Calculated properties

According to r2SCAN, monoclinic Y₆PtAs₂S₃ (C2/m, No. 12) has an occupation n_4d per Y atom of 2.0, an occupation n_5d per Pt atom of 9.0, a Pt 5d-band center vs. E_F (occupied states) of -3.65 eV, an occupation n_4s per As atom of 1.5, an As 4s-band center vs. E_F (occupied states) of -11.24 eV and an occupation n_4p per As atom of 3.9. At the r²SCAN+SOC level, K2H4TeO6 (C2/c) shows a spin-splitting energy ΔE (VB) of 0.00 meV, a valence-band spin-splitting coefficient α of 0.00 eV Å, a spin splitting of the conduction band of 0.00 meV and a spin-splitting coefficient α for conduction electrons of 0.00 eV Å.